YSc2In3Te6 in C2/m, I at the Te position (I_{Te}) (site 1 of 2), 1/18 substitution by HSE06 → substitutional energy 0.81 eV
Sc3GeTe2 in C2/c, Ni at the Ge position (Ni_{Ge}), 1/6 substitution by r2SCAN (remark: doubtful) → substitutional energy 2.12 eV
NbW in P4/nmm, neutral Nb vacancy (V_{Nb}), supercell size: 32 atoms by HSE06 → DOS near E_F (about ±0.4 eV) 0.611 states/eV per atom
Pd2Au2Ag3(100) surface in C2/m, 8.8 Å thick by EAM (force field) → γ_surf 1.43 J m-2
NiAs-type TiS(11-20) surface, 11.2 Å thick by r2SCAN → DOS near E_F (about ±0.2 eV) 0.740 states/eV per atom
hexagonal LaBr3, O at the Br position (O_{Br}), 16.7% O doping by PBEsol → ⟨d_NN⟩ (dopant site, 11-fold coordination) 3.143 Å, volume change per atom -4.440 %
Nb5Fe(100) surface in Cmmm, 6.8 Å thick by MS-B86bl (remark: doubtful: it includes the strain energy of another functional's geometry) → γ_surf 2.27 J m-2
fergusonite YNbO4 in C2/c, Cd at the Nb position (Cd_{Nb}), 1/4 substitution by r2SCAN+rVV10 → total spin moment m_s of the cell 3 μ_B, maximum atom-resolved spin moment 0.519 μ_B
ordered Mg0.5Cd0.5Te in C2/m by r2SCAN → computed bandgap energy 0.00 eV
Hf4ZrTiN4O6 in Cm by r2SCAN → average distance from Ti to its 6 nearest neighbors 2.075 Å, average distance from Zr to its 6 nearest neighbors 2.156 Å
Ta2Pt2SiGe in Pm by r2SCAN+SOC → DOS near E_F (about ±0.4 eV) 0.323 states/eV per atom, energy of mixing ΔE_mix (reference states: TaPtGe and TaPtSi, both in space group P21/m) 8.560 meV/atom
NbRhPtCu(100) surface in I-4m2, 5.9 Å thick by LDA → workfunction 4.98 eV
Ta2Mn in I4/mmm by HSE06 → DOS near E_F (about ±0.4 eV) 0.303 states/eV per atom
Al2In13Ga9Se24 in P3, dopants on mutually distant sites by HSE06+D3(BJ) → computed largest energy gap near the Fermi level 1.353 eV, computed energy separation between the highest filled and lowest empty states 1.353 eV
ZrAg5 in C2/m, (110) surface, 11.0 Å film by PBEsol → workfunction 4.27 eV
MnAgZn in P4/nmm, (110) surface, 7.9 Å film by PBEsol → workfunction 4.74 eV
V6Cr5Al in Immm, Fe at the vanadium position (Fe_{V}) (next to 2 Al, 6 Cr and 6 V), 8.33% Fe doping by vdW-DF-C09 → DOS near E_F (about ±0.4 eV) 0.837 states/eV per atom
L12 AuCu3 in Pm-3m, Ag substituting for Au, 1 in 8 by PET-OMat-S (machine-learned potential) → substitutional energy 0.51 eV
stannite Cu2ZnGeS4, Co at the Ge position (Co_{Ge}), 1/4 substitution by WC (remark: doubtful: the moment doesn't fit the electron count, so bands are partly filled on this k-mesh) → total spin moment m_s of the cell 2.114 μ_B, maximum atom-resolved spin moment 1.716 μ_B
Cs3RbCd4O2Se4 in P1 by r2SCAN → formation enthalpy -1.19 eV atom⁻¹
Ru6NiAl7 in R-3, Ge at the Al position (Ge_{Al}) (next to 1 Ni and 7 Ru), 1/14 substitution by PBEsol → substitutional energy 0.30 eV
CdNb2O6 in Amm2 by PBEsol → m_e* 1.24 m0
Co2PtNi2 in I4/mmm by HSE06 (remark: doubtful: the run may have ended in a false, metastable or unconverged electronic or spin state) → magnetization M 1.22 Bohr magnetons per atom
RuB2 in Pmmn, Ga substituting for B, 25% Ga by PBEsol → DOS near E_F (about ±0.4 eV) 0.291 states/eV per atom